Calculations on diffusion of interstitial helium in pentatitanium trisilicide in #193 (at the top of the highest barrier on the 3D diffusion pathway, 1 Ti and 2 Si neighboring He) with DFT (r2SCAN) yield a lower vibrational energy ħω of He perpendicular to the migration path (host atoms fixed) of 97 meV and a higher He vibrational frequency ħω normal to the jump path in a rigid host lattice of 109 meV.
With DFT (r2SCAN), we obtain for the point defect He_{i} in cobalt monosilicide in #198 (another low-energy site, He with 3 Si and 4 Co neighbors, 1.66 Å from the nearest ideal Si lattice position) a lowest of the three local vibrational mode energies of He (host atoms fixed) of 67 meV, a He vibrational energy ħω (middle of three modes, frozen host lattice) of 84 meV and a highest of the three localised-mode energies of helium (frozen host) of 84 meV.
Calculations on diffusion of interstitial helium in tungsten mononitride in #221 (highest-lying saddle configuration for diffusion in 3D, helium neighboured by 6 N, host nitrogen dislodged from lattice sites) with DFT (r2SCAN) yield a lowest of the three local vibrational mode energies of He (host atoms fixed) of 47 meV, a He vibrational energy ħω (middle of three modes, frozen host lattice) of 84 meV and a highest of the three localised-mode energies of helium (frozen host) of 86 meV.
Calculations on the point defect He_{i} in ruthenium dioxide in #136 (ground-state configuration, He adjacent to 6 O and 2 Ru) with DFT (r2SCAN) (remark: run without spin, though r2SCAN would give the crystal moments) yield a lowest of the three local vibrational mode energies of He (host atoms fixed) of 33 meV, a He vibrational energy ħω (middle of three modes, frozen host lattice) of 65 meV and a highest of the three localised-mode energies of helium (frozen host) of 130 meV.
With DFT (r2SCAN), we obtain for diffusion of interstitial helium in ditantalum nitride in #162 (highest TS for 2D diffusion in the (001) plane, He coordination: 3 Ta + 1 N) a lower vibrational energy ħω of He perpendicular to the migration path (host atoms fixed) of 44 meV and a higher He vibrational frequency ħω normal to the jump path in a rigid host lattice of 87 meV.